Simulation summary

r²SCAN gives FeO (Cmcm, #63) (remark: doubtful: the run may have ended in a false, metastable or unconverged electronic or spin state) a density of states within about 0.4 eV of the Fermi level of 0.643 states/eV per atom and a highest zone-centre vibration of the computed cell of 501.7 cm⁻¹.
r²SCAN gives Au₄Cu₂Ga (I4/mmm, #139) a formation energy of -0.06 eV per atom.
WC predicts that Zr₂HfIn₃ (P4/mmm, #123) has a formation energy of -0.32 eV per atom.
PET-OMat-S (machine-learned potential) gives BeGeN₂ (I4̄2d, #122) (+2.4% biaxial strain in the (001) plane) an energy relative to the unstrained cell of 11.03 meV/atom and a mean in-plane stress, positive in tension of 7.612 GPa.